Simulation summary

MACE-MPA-0 (machine-learned potential) gives BiC2Y4Zn (P-6m2) a min. optical phonon freq. at Γ (imag. as negative) of 35.98 cm⁻¹.
mBEEF predicts that the (001) face of Mg2PdY (Cmcm) (16.5 Å thick) (remark: doubtful: it includes the strain energy of another functional's geometry) has a surface energy per unit area of 1.0 J m-2.
mTASK gives MgCoCrS4 (Imma) a maximum local spin moment of 3.337 Bohr magnetons.
DFT-PBEsol gives the (001) face of orthorhombic NiSi (Pnma) (11.0 Å thick) a surface energy per unit area of 2.1 J m-2.
HISS gives the (11-20) surface of PbSnSe2 (R-3m) (6.4 Å film) a calculated Eg of 0.0 eV.
r²SCAN+D3(BJ)-ATM gives the Bi_Te defect (site 2 of 3) in ordered Cd0.5Zn0.5Se0.25Te0.75 (P3m1) (1/12 substitution) a substitutional energy of 1.9 eV.
HLE17 gives a sheet of MgAl2Se4 (R-3m) (1 layer) a calculated Eg of 2.0 eV.
DFT-PBEsol gives a neutral Zr vacancy in ZrNbSb (Pnma) (24-atom cell, from the pure elements) a defect formation energy of 2.4 eV.
optPBE-vdW predicts that La3MnRu5Sb6 (P2) (far pair) has a density of states N(E) averaged over approximately EF ± 0.4 eV of 0.756 states/eV per atom, a spin polarization around the Fermi energy of -12.96 %, a total magnetization of the cell of 5.673 Bohr magnetons and a maximum local spin moment of 3.104 Bohr magnetons.
DFT (r2SCAN) gives Ag substituting for Ni in SrNiAl2 (R3m) (25% Ag) a lattice parameter a of 4.296 Å, a lattice parameter c of 17.18 Å, a mean dopant–neighbour distance over the 6 closest atoms of 2.653 Å and a volumetric strain based on volume per atom of 3.178 %.
DFT (r2SCAN) gives ordered Cd0.25Zn0.25Hg0.5Se0.75Te0.25 (Cm) a volume per atom of 29 Å³/atom.
rVV10 gives a 2D sheet of ordered Sn0.8Ge0.2SSe (Cm) (1L) (remark: doubtful) an E_vac − E_CBM of 5.9 eV.
hybrid DFT (HSE06) predicts that Cl6LiRbSn (P312) has a lattice parameter a of 6.587 Å, a lattice parameter c of 7.354 Å, a density of 2.547 g cm⁻³, an average nearest-neighbor distance ⟨dNN⟩ of 2.561 Å and a closest atom–atom distance of 2.448 Å.
DFT (r2SCAN) predicts that Fr3Ag3Sb2 (R-3m) has a lattice parameter a of 6.829 Å and a lattice parameter c of 23.42 Å.
DFT (r2SCAN) gives Pd8SbSe2 (C2/m) a ΔEf of -0.3 eV/atom.
DFT (r2SCAN) gives the Bi_Sn defect in Al5Ba5Sn (P-6m2) (1/4 substitution) a lattice parameter a of 6.062 Å, a lattice parameter c of 11.26 Å, a mean dopant–neighbour distance over the 5 closest atoms of 3.595 Å and a volumetric strain based on volume per atom of 0.072 %.